Crystal, Space group, Method, Result
Ir7Hf3Si4, "C2/m, no. 12", DFT (r2SCAN), Im ε_inter at ħω = 0.5 eV 46; Im ε_inter at ħω = 0.75 eV 24; Im ε_inter at ħω = 1 eV 25; Im ε_inter at ħω = 1.25 eV 24; Im ε_inter at ħω = 1.5 eV 22; Im ε_inter at ħω = 2 eV 19
IrRu3V4, "Pmmm, no. 47", DFT (r2SCAN), σ_abs/V for a small spherical nanoparticle in water at λ = 400–700 nm 7.8 μm²/μm³; σ_abs/V for a small spherical nanoparticle in water at λ = 700–1350 nm 4.4 μm²/μm³
Ir2NdGe2, "P4/nmm, no. 129", DFT (r2SCAN), atomic volume 18.3 Å³ per atom
AgLiBr4, "C2/c, no. 15", r2SCAN+rVV10, atomic volume 26.4 Å³ per atom
PtCaF5, "C2/c, no. 15", DFT (r2SCAN), occupation n_5d per Pt atom 7.8; band center ε_5d − E_VBM of occupied Pt states -3.03 eV; occupation n_2p per F atom 5.7; band center ε_2p − E_VBM of occupied F states -4.96 eV
ZrTlLiCl6, "P-31c, no. 163", r2SCAN+rVV10, energy above the ground-state hull 31 meV/atom; E_coh per atom 3.95 eV per atom; crystallographic density Dx 3.41 g/cm³; formation energy per atom including spin-orbit coupling -1.944 eV per atom
Rh3NiCa2Si4, "P-4m2, no. 115", DFT (r2SCAN), unsigned quadrupole coupling constant (QCC) of Ni 2.86 MHz; highest zero-field quadrupole resonance frequency of the Ni nuclei 1.43 MHz
SrCuPuO5, C2/c, r2SCAN+U, electric field gradient (EFG) Vzz at strontium nuclei 10.6 ×10²¹ V/m²; quadrupole asymmetry parameter for strontium 0.18; unsigned quadrupole coupling constant (QCC) of Sr 77.9 MHz; highest zero-field quadrupole resonance frequency of the Sr nuclei 12.9 MHz; electric field gradient (EFG) Vzz at copper nuclei 9.98 ×10²¹ V/m²; quadrupole asymmetry parameter for copper 0.23
Bi2Pt2Sr, "P4/nmm, no. 129", r2SCAN+rVV10, intensity reflection coefficient at 450 nm 38 %; intensity reflection coefficient at 550 nm 55 %; intensity reflection coefficient at 633 nm 55 %; intensity reflection coefficient at 650 nm 54 %
InCuZr2, "P4/mmm, no. 123", DFT (r2SCAN), PDOS(EF) of zirconium 4d orbitals per eV per atom of Zr 0.94; PDOS(EF) of copper 3d orbitals per eV per atom of Cu 0.11; PDOS(EF) of indium 5s orbitals per eV per atom of In 0.008; PDOS(EF) of indium 5p orbitals per eV per atom of In 0.13
Y6GeC2Se3, C2/m, DFT (r2SCAN), PDOS(EF) of yttrium 4d orbitals per eV per atom of Y 0.13; PDOS(EF) of germanium 4s orbitals per eV per atom of Ge 0.001; PDOS(EF) of germanium 4p orbitals per eV per atom of Ge 0.25; PDOS(EF) of carbon 2p orbitals per eV per atom of C 0.013; PDOS(EF) of selenium 4p orbitals per eV per atom of Se 0.015
C13H13N3O4, "P2_1, no. 4", r2SCAN+rVV10, calculated minimum vertical gap between the valence and conduction bands 1.47 eV
InAu3Mn, "P2_1/m, no. 11", DFT (r2SCAN), DOS at the Fermi level (SOC included) 0.25 per eV per atom
TlEuS2, R-3m, r2SCAN+rVV10, σ_abs/V for a small spherical nanoparticle in water at λ = 400–700 nm 3.1 μm²/μm³; σ_abs/V for a small spherical nanoparticle in water at λ = 700–1350 nm 14 μm²/μm³
BaLaZn10, Pmmm, DFT (r2SCAN), bandwidth of hyperbolic dispersion 0.00 eV; mean interband ε″ (800–2500 nm) 40
BaCa2Zn, I4/mmm, DFT (r2SCAN), "unscreened plasma frequency 2.28 eV; rms band velocity at the Fermi level 2.95 ×10⁵ m/s; ρ0 × λ 31.7 ×10⁻¹⁶ Ω m²; minimum plasma frequency 2.27 eV; ωp,max 2.29 eV; electrical resistivity times electron mean free path (ρ·λ) for transport along the best axis 29.9 ×10⁻¹⁶ Ω m²"
In4IrNiY2, "Amm2, no. 38", DFT (r2SCAN), shear modulus G 40.6 GPa; elastic modulus 107 GPa; Poisson's coefficient ν 0.32; crystallographic density Dx 8.69 g/cm³; bulk modulus 96.3 GPa; universal anisotropic index 1.3
V3SrO7, "Pnma, no. 62", r2SCAN+U, elastic constant C44 31.4 GPa; elastic constant C55 14.5 GPa; elastic constant C66 42.9 GPa
WTiMg2La2Ba2O12, "P-3m1, no. 164", DFT (r2SCAN), energy above the ground-state hull 45 meV/atom; E_coh per atom 6.35 eV per atom; crystallographic density Dx 6.73 g/cm³; formation energy per atom including spin-orbit coupling -3.241 eV per atom
AlGa3Ca3, "C2/m, no. 12", DFT (r2SCAN), lightness (L*) 78; a* coordinate in CIELAB color space 0.00; b* 1; CIELAB chroma 1
Pt2RhGe3, "R-3c, no. 167", DFT (r2SCAN), elastic constant C11 210 GPa; elastic constant C12 160 GPa; elastic constant C13 110 GPa; elastic constant C33 377 GPa; elastic constant C44 75.0 GPa; elastic constant C14 2.0 GPa
Sn4IrRuMg2, "Amm2, no. 38", DFT (r2SCAN), "unscreened plasma frequency 3.68 eV; rms band velocity at the Fermi level 5.65 ×10⁵ m/s; ρ0 × λ 21.4 ×10⁻¹⁶ Ω m²; minimum plasma frequency 2.73 eV; ωp,max 4.35 eV; electrical resistivity times electron mean free path (ρ·λ) for transport along the best axis 15.3 ×10⁻¹⁶ Ω m²"
C16H8F4I2N2O2, P-1, r2SCAN+rVV10, CBM effective mass 1.90 m_0
K2IrCl5·H2O, "Pnma, no. 62", hybrid DFT (HSE06), calculated minimum vertical gap between the valence and conduction bands 3.42 eV; calculated band gap in the presence of spin-orbit coupling 3.24 eV; calculated smallest same-k valence-to-conduction gap with SOC 3.24 eV